First-principles data

We ran RPBE against the same mixture on Ni₃InGa₂ (space group No. 191) (compare: mixture) and found that its RPBE energy relative to the mixture of competing phases is -7 meV per atom. When Zr₅TiN₆ (space group No. 164) (compare: mixture) is calculated with RPBE against the same mixture relaxed again, the RPBE energy relative to the mixture of competing phases is 26 meV per atom.